Calculated properties

formula; case; theory; remark; shortest Hf_ads–Ge_surf bond distance [Å]; shortest Cl_ads–Si_surf bond distance [Å]; largest Hf-Cl bond length change, adsorbed minus free molecule [Å]
HfCl4 adsorbed on bare Si0.5Ge0.5(100), with buckled dimers (p(2×2)); coverage 0.82 per nm², intact; r²SCAN+rVV10; one random arrangement of the alloy; 2.97; 2.31; 0.231